First-principles data

the dissociation step *CCHCCHCO → *CHCCHC + *CO on the (111) facet of Ir was studied in optB88-vdW//rev-vdW-DF2 (remark: not checked against measurements), where its reaction energy (each species adsorbed separately) equals -0.64 eV.
The reaction O-H* + Hf(NMe2)4 → O-Hf(NMe2)3* + HNMe2 (Hf(NMe2)4 = tetrakis(dimethylamido)hafnium) at a full inhibitor layer of bis(dimethylamino)dimethylsilane (bound by SiMe2(NMe2)2 + H* → SiC4H12N* + C2H7N; 2.0 per nm²) on amorphous TiO₂ with 4.1 OH/nm² (1.46 nm² supercell) was studied in HSE06-D3(BJ)//r2SCAN+rVV10 (remark: not checked against measurements; one patch of a glass that a learned potential made), where its reaction energy (from the separated reactants to the adsorbed products) equals -1.67 eV and its reaction energy (from the separated reactants to the separated products) equals -1.17 eV.
the reaction Mo(NH2)Cp2* → MoCp2(NH)* + H* on Mo/N-terminated β-Mo2N(001) was studied in RPBE//rev-vdW-DF2 (remark: this method puts whole depositions too far uphill; the program warned about an electronic state), where its reaction energy (each species adsorbed separately) equals -0.10 eV.
the MoSi₂(10-11) surface reaction SiFI₂* → SiI₂* + F* (hexagonal crystal structure, Si-terminated slab) was studied in rev-vdW-DF2 (remark: not checked against measurements; an adsorbate has partly split; the surface itself rearranges), where its reaction energy (each species adsorbed separately) equals -0.26 eV.
Within rev-vdW-DF2, MoOBr₃(ads) → MoOBr₂(ads) + Br(ads) on Mo(110) at a C precoverage of 8.9 nm⁻² (surface cell area 1.12 nm²) (remark: this method puts whole depositions too far uphill; the surface itself rearranges; an adsorbed state may be short-lived; the layer rearranges into a higher form than its reference, and a lower one may exist; the layer rearranges into a lower form than its reference; the layer has a lower arrangement that the search missed; may include a further rebuilding of the surface) is found to have a reaction energy (each species adsorbed separately) of -1.14 eV.
Within optB88-vdW//rev-vdW-DF2, the elementary step Ir(CO)₃* → Ir(CO)₂* + CO* on IrAl(110) with mixed Al/Ir termination (remark: this method puts whole depositions too far uphill) is found to have a reaction energy (each species adsorbed separately) of -0.56 eV.
Within optB88-vdW//rev-vdW-DF2, the reaction Rh(EtCp)* → Rh(cyclo[C(CHCH3)CHCHCHCH])* + H* on Rh(111) precovered with 4.0 N per nm² (surface cell area 1.01 nm²) (remark: this method puts whole depositions too far uphill) is found to have a reaction energy (each species adsorbed separately) of 0.44 eV.
the surface reaction SiCl₃CH₂CHCH₂_ads → CH₂CHCH₂_ads + SiCl₃_ads on CoSi₂(111), Si termination was studied in rev-vdW-DF2 (remark: not checked against measurements), where its reaction energy (each species adsorbed separately) equals -0.81 eV.
The reaction O-[C5H13O2Si]* + HfCp(NMe2)3 → O-Hf(C5H5)(NMe2)2* + [C5H13O2Si]NMe2* (HfCp(NMe2)3 = (cyclopentadienyl)tris(dimethylamido)hafnium) at a full inhibitor layer of trimethoxy(propyl)silane (bound by Si(nPr)(OMe)3 + H* → SiC5H13O2* + CH4O; 2.5 per nm²), less one molecule per cell, on amorphous HfO₂ with 6.7 OH/nm² (1.19 nm² supercell) was studied in r2SCAN+rVV10 (remark: not checked against measurements; one patch of a glass that a learned potential made; other bonds change too), where its reaction energy (from the separated reactants to the adsorbed products) equals -0.05 eV.
Within rev-vdW-DF2, the reaction WHOCl₃* + H* → WOCl₃* + H₂* on the W(110) surface (remark: this method puts whole depositions too far uphill) is found to have a reaction energy (each species adsorbed separately) of 0.30 eV.
Within rev-vdW-DF2, the elementary step Al(C₂H₅)Cl* + * → Al(C₂H₅)* + Cl* on Al₃Ti(110) with Al termination (remark: this method puts whole depositions too far uphill) is found to have a reaction energy (each species adsorbed separately) of 0.27 eV.
Within r2SCAN+rVV10//rev-vdW-DF2, the elementary step AlHF₂* + * → AlF₂* + H* on Al₃Ta(110) with Al termination (remark: this method puts whole depositions too far uphill) is found to have a reaction energy (each species adsorbed separately) of 0.80 eV.
splitting of chemisorbed SiCl₃F into adsorbed SiCl₂F and a chlorine adatom on Si-terminated WSi₂(112) with the tetragonal structure was studied in RPBE//rev-vdW-DF2 (remark: not checked against measurements), where its reaction energy (each species adsorbed separately) equals -1.37 eV.
Within rev-vdW-DF2//r2SCAN+rVV10, the etch step *ReCl2 + *Cl → ReCl3(g) (the Re is an adatom, and takes Cl from the terrace) on Re(0001) with 1.0 Cl/nm² on the terrace (1.05 nm² surface cell) (remark: not checked against measurements) is found to have a reaction energy (to the adsorbed products, before desorption) of 1.03 eV.
The reaction SiCl2(g) → SiCl2* (addition to dangling bonds; the Si atom bridges the two sites) at an atom of a step's edge and the lower terrace's nearest (bare Si and bare C) on otherwise H-terminated 4H-SiC(000-1) with bilayer steps (2.62 nm² surface cell) was studied in r2SCAN+rVV10 (remark: not checked against measurements), where its reaction energy (from the separated reactants to the product) equals -4.09 eV.
the elementary step CH₃N* + * → CH₃* + N* on NiSi₂(111) with Si termination was studied in r2SCAN+rVV10//rev-vdW-DF2 (remark: not checked against measurements), where its reaction energy (each species adsorbed separately) equals -0.21 eV.
Within HSE06-D3(BJ)//r2SCAN+rVV10, the reaction O-H* + Mo(PhEt)2 → O-Mo(PhEt)(PhEt·H)* (Mo(PhEt)2 = bis(ethylbenzene)molybdenum) on amorphous SiO₂ with 4.1 OH/nm² (1.45 nm² supercell) (remark: not checked against measurements; one patch of a glass that a learned potential made; the slab has a lower form) is found to have a reaction energy (from the separated reactants to the adsorbed products, with the surface annealed) of -1.05 eV.
the surface reaction CH₃CCH₂(a) → CH₂CCH₂(a) + H(a) on the N termination of ε-TaN(10-11) was studied in rev-vdW-DF2 (remark: not checked against measurements), where its reaction energy (each species adsorbed separately) equals -0.84 eV.
The etch step (*Ge)3GeF + F2(g) → (*Ge)2GeF2 + *GeF (F2 breaking the Ge-Ge back bond) on Ge(111), with one H on each top Ge atom (1.25 nm² cell) was studied in r2SCAN+rVV10 (remark: not checked against measurements), where its reaction energy (from the separated reactants to the product) equals -5.72 eV.
The reaction [C2H3O2]* + Zr(NMe2)4 → NMe2* + [C2H3O2]Zr(NMe2)3* (Zr(NMe2)4 = tetrakis(dimethylamido)zirconium) at a full inhibitor layer of acetic acid (bound by AcOH → C2H3O2* + ½ H2; 6.7 per nm²), less one molecule per cell, on pristine Cu(111) (1.48 nm² supercell) was studied in optB88-vdW//r2SCAN+rVV10 (remark: not checked against measurements), where its reaction energy (from the separated reactants to the adsorbed products) equals -1.15 eV.
Within rev-vdW-DF2//r2SCAN+rVV10, the etch step *AlCl + *Cl → AlCl2(g) (the Al is an adatom, and takes Cl from the terrace) on Al(111) with 5.4 Cl/nm² on the terrace (1.10 nm² surface cell) (remark: not checked against measurements; another form of the site takes a further ligand with no barrier; the open-shell product is less sure) is found to have a reaction energy (to the separated products) of 1.73 eV.
Within rev-vdW-DF2 on r2SCAN+rVV10 geometries, the reaction Si-O + HF → Si-F + H-O of one molecule with one Si-O bond in 7 at.% F-doped silica glass (SiOF) modeled as Si₃₆F₈O₆₈ (scission of a representative 1.63 Å bond, with 4 O around the attacked silicon and 2 Si subtending 130° at the leaving oxygen) (remark: the same calculation in r2SCAN+rVV10 missed its lab check on reaction energies; the glass is a bond-switching model) is found to have a reaction energy (from the free gas and the empty glass, negative if favourable) of 0.00 eV.
the reaction O2* → 2 O* on Ru(0001) precovered with 1.3 dmbd per nm² (1.59 nm² cell, dmbd: 2,3-dimethylbutadiene) was studied in r2SCAN+rVV10//rev-vdW-DF2 (remark: not checked against measurements; an adsorbed state may be short-lived), where its reaction energy (each species adsorbed separately) equals -4.25 eV.
the reaction Al(N(CH3)2)(Cp)* → Al(N(CH3)2)* + (Cp)* on Al-terminated γ-TiAl(110) was studied in rev-vdW-DF2 (remark: this method puts whole depositions too far uphill), where its reaction energy (each species adsorbed separately) equals 0.69 eV.
Within HSE06-D3(BJ)//r2SCAN+rVV10, the reaction SiH2Cl2 → SiH2Cl* + Cl* on amorphous Al2O3 with 7.2 OH per nm² (1.11 nm² cell) (remark: not checked against measurements; a product has no bond to the surface, and might desorb; one patch of a glass that a learned potential made; other bonds change too; the slab has a lower form) is found to have a reaction energy (from the separated reactants to the adsorbed products) of -1.13 eV.
Within rev-vdW-DF2, the reaction CHCHC* → CHC* + CH* on Al-terminated RuAl(100) (remark: not checked against measurements) is found to have a reaction energy (each species adsorbed separately) of 1.02 eV.
the reaction SiI3OCH3* → SiI2OCH3* + I* on Si-terminated TaSi2(10-12) was studied in rev-vdW-DF2 (remark: not checked against measurements; the surface itself rearranges), where its reaction energy (each species adsorbed separately) equals -1.79 eV.
the reaction H2* + Cl* → HCl* + H* on Si-terminated ZrSi2(021) (axes c < a < b) was studied in optB88-vdW//rev-vdW-DF2 (remark: not checked against measurements), where its reaction energy (each species adsorbed separately) equals 1.02 eV.
Within r2SCAN+rVV10//rev-vdW-DF2, Al–N(CH₃)₂ bond scission in Al(N(CH₃)₂)2F* yielding Al(N(CH₃)₂)F* and N(CH₃)₂* on the Al/Rh-terminated RhAl(110) slab (remark: this method puts whole depositions too far uphill) is found to have a reaction energy (each species adsorbed separately) of 0.15 eV.
the elementary step SiH₂Cl* + * → SiHCl* + H* on Mo₃Si(110) with Si termination was studied in rev-vdW-DF2 (remark: not checked against measurements), where its reaction energy (each species adsorbed separately) equals 0.09 eV.
the reaction AlH2(EtCp)* → AlH2* + (EtCp)* on Al/Co-terminated CoAl(110) was studied in optB88-vdW//rev-vdW-DF2 (remark: this method puts whole depositions too far uphill), where its reaction energy (each species adsorbed separately) equals 0.07 eV.
Within r2SCAN+rVV10, the reaction O-H* + Ru(dmpd)2 → O-Ru(dmpd)* + Hdmpd (Ru(dmpd)2 = bis(2,4-dimethylpentadienyl)ruthenium) on OH-terminated a-MoO₃ (4.1 OH/nm²) as a model for molybdenum native oxide (1.46 nm² supercell) (remark: not checked against measurements; one patch of a glass that a learned potential made) is found to have a reaction energy (from the separated reactants to the separated products) of -0.65 eV.